compound	symmetry	case	theory	surface energy [J m-2]
ordered CdSb₀.₇₅As₀.₂₅(100) surface	P2₁	-	r2SCAN+rVV10	0.5
Au2Be	I4/mmm	(107) surface	LDA	1.3
ScTi₃Zn₄(211) surface	Im3̄m	-	PBEsol	2.0
Pt₂ZnGa₂(101̄0) surface	P3̄m1	-	r2SCAN	1.2